Calculated properties

| Crystal | Space group | System | Functional | Remark | Result |
|---|---|---|---|---|---|
| TaSi₂ | P6₂22 | solute Hf atoms, rich limits from the elemental reference phases or the onset of spontaneous vacancy formation, neglecting secondary compound phases | optB86b-vdW on r²SCAN geometries | the same calculation in r2SCAN missed its lab check; this route is in doubt | activation energy for Ta-vacancy-mediated diffusion at equilibrium under Ta-rich conditions, referenced to the most stable site 8.49 eV; activation energy for Ta-vacancy-mediated diffusion at equilibrium under Si-rich conditions, referenced to the most stable site 7.13 eV |
| TaN | P-62m | dissolved Ni, rich limits set by the pure elements or spontaneous vacancies, ignoring other compounds | optB86b-vdW on r²SCAN geometries | the same calculation in r2SCAN missed its lab check; may not be converged with the cell's size; this route is in doubt | activation energy for Ta-vacancy-mediated diffusion at equilibrium under Ta-rich conditions, referenced to the most stable site 6.18 eV; activation energy for Ta-vacancy-mediated diffusion at equilibrium under N-rich conditions, referenced to the most stable site 3.49 eV |